Formula; Space group; Case; Method; Remark; Result; lab value
Pt2HfSe6; C2/m; -; rev-vdW-DF2; -; hole effective mass (harmonic mean over directions) 0.509 m_0; -
Ag3Ni5; Fmmm; -; DFT (r2SCAN); -; magnetization M 0.38 μB per atom; -
WZr2Ge2; P4/mbm; -; DFT (r2SCAN); -; "mass per unit volume 9.562 g cm⁻³; avg. NN distance r_NN 2.623 Å; cell parameter a 6.816 Å; c 3.824 Å; average of the 9 shortest interatomic distances from the Ge site 2.732 Å"; -
SnAlV6; P3; -; DFT (r2SCAN); -; average volume per atom 14.4 Å³/atom; -
CaSnTeO6; P312; +3% uniaxial strain along [1-100]; DFT (r2SCAN); -; average volume per atom 13.6 Å³/atom; -
PtIrBaO6; P312; -; hybrid DFT (HSE06); -; highest spin moment of any atom 1.467 μ_B; -
W2ZrNbC4; P2/m; -; DFT (PBEsol); -; average volume per atom 10.9 Å³/atom; -
AgCuGa2Te3Se; Pc; -; DFT (r2SCAN); -; E_form -0.35 eV per atom; -
Zr5Fe4Si3; C2; -; DFT (r2SCAN); -; density of states N(E) averaged over approximately E_F ± 0.4 eV 0.714 states/eV per atom; -
Ag5Ni2RuTi2; P4/mmm; -; DFT (r2SCAN); -; "mass per unit volume 9.194 g cm⁻³; avg. NN distance r_NN 2.712 Å; cell parameter a 2.780 Å; c 19.95 Å; mean first-shell distance at the Ag site 2.879 Å"; -
MnAs2O6; P-31m; spins up-up-down; hybrid DFT (HSE06); -; magnetization M 0.19 μB per atom; -
Ti3Si2GeN8; Cm; at 10 GPa; hybrid DFT (HSE06); -; "cell parameter a 10.13 Å; cell parameter along the b axis 5.723 Å; c 5.635 Å; mass per unit volume 4.786 g cm⁻³; avg. NN distance r_NN 1.820 Å; mean first-shell distance at the Ti site 1.984 Å"; -
NaGaCr2O8; C2/m; +3.6% biaxial strain in the (100) plane; DFT (r2SCAN); doubtful; hole effective mass (harmonic mean over directions) 2.268 m_0; -
Al2MnGeO6; R3; -; HISS; -; highest spin moment of any atom 4.332 μ_B; -
Li2HgSnS2Te2; Ama2; -; DFT (PBEsol); -; average volume per atom 27.2 Å³/atom; -
SnTi5Si2; I4/mcm; -; SevenNet-0 (machine-learned potential); -; bulk modulus B 112 GPa; -
Ne (neon); Im-3m; -; TASK; doubtful; hole effective mass (harmonic mean over directions) 5.483 m_0; -
VBaCl6; R-3; spins parallel; DFT (LDA); -; average volume per atom 21.9 Å³/atom; -
LaCmBr3Cl3; P-6; -3% uniaxial strain along [11-20]; hybrid DFT (HSE06); -; highest spin moment of any atom 6.788 μ_B; -
Mn2Rb3CsSb4; Amm2; -; PBEsol+DMFT; -; "maximum dynamically screened moment of a d shell in the paramagnetic state 3.766 μ_B; highest instantaneous on-site magnetic moment of the d electrons 3.862 μ_B"; -
NiCs2TeO6; P-3m1; -; DFT (r2SCAN); -; average volume per atom 18.3 Å³/atom; -
AlSb (aluminum antimonide); Cmcm; -; DFT (PBEsol); -; bulk modulus B 57 GPa; AlSb (zincblende, F-43m): bulk modulus 58 GPa
Cs2NaNbOF5; I4mm; -; TM; -; density of states N(E) averaged over approximately E_F ± 0.2 eV 0.544 states/eV per atom; -
C2H6N10S2; P-1; at 4.5 GPa; r2SCAN+D3(BJ); -; softest optical mode frequency at q = 0 (negative if unstable) 120.4 cm-1; -
Al2Hg2Y; I4/mmm; -; GAM; -; density of states N(E) averaged over approximately E_F ± 0.2 eV 0.357 states/eV per atom; -
Sr2LuBiO6; C2/m; -; HSE06+BSE; doubtful; "binding energy E_b of the lowest-energy direct exciton 0.698 eV; n_BSE(589 nm) 2.199"; -
WMoSb3; Cm; at 2 GPa; DFT (r2SCAN); -; "cell parameter a 14.53 Å; cell parameter along the b axis 3.390 Å; c 10.44 Å; mass per unit volume 10.22 g cm⁻³; avg. NN distance r_NN 2.714 Å; shortest W–neighbor distance in the first coordination shell 2.688 Å"; -
Pb2CdSnTe4; Imma; Imma order with 46% unlike pairs; DFT (r2SCAN); -; E_form -0.41 eV per atom; -
Mg2NaCsP2; P4mm; -; DFT (PBEsol); -; softest optical mode frequency at q = 0 (negative if unstable) 69.69 cm-1; -
SnLu2Se; R-3m; -; hybrid DFT (HSE06); -; E_form -1.24 eV per atom; -
Ni5Pt2Co; I4/mmm; -0.75% uniaxial strain along [001]; PET-OMat-S (machine-learned potential); -; average volume per atom 12.1 Å³/atom; -
KSbN2; Fd-3m; -; DFT (LDA); -; calculated energy gap 0.00 eV; -